First-principles data

At the r2SCAN+rVV10 on rescaled PBEsol geometries level, atomic fluorine adsorbed on the (111) surface of Co in Fm-3m (unreconstructed vicinal (332), close-packed B-type steps (triangular microfacet), terrace width 11.3 Å, one F per 7.3 Å of step length, F at a step site bound to 2 step-edge Co) shows an atomic magnetic moment of fluorine of 0.1 μ_B.